DFT results

According to r2SCAN, orthorhombic IrTaY [Imma] has a stiffness matrix element C44 of 68.2 GPa, a stiffness matrix element C55 of 75.2 GPa and a stiffness matrix element C66 of 64.5 GPa.

At the r2SCAN level, hexagonal B2Mn3Sc [P6/mmm] shows a Sc magnetic moment of -0.28 Bohr magnetons, a Mn magnetic moment of 2.16 Bohr magnetons and a B magnetic moment of -0.20 Bohr magnetons.